Simulation summary

We ran DFT (r2SCAN) on Ge1 La2 N1 Ni1 (#11) and found that its shortest Ni–N bond length is 1.88 Å, its shortest Ni–Ge bond length is 2.39 Å and its shortest La–N bond length is 2.40 Å.
We ran r2SCAN+rVV10 on NaRhCl4 (C2/c) and found that its distance to the convex hull is 47 meV/atom, its cohesive energy Ec is 3.33 eV atom⁻¹ and its density is 3.18 g/cm^3.
We ran DFT (r2SCAN) on Ca6 Ge1 Si2 (#71) and found that its net magnetic moment μ is 0.21 μB/atom.
When intermetallic CaMg₇Ni₅ (#44) is calculated with DFT (r2SCAN), the volume is 16.5 Å³ per atom.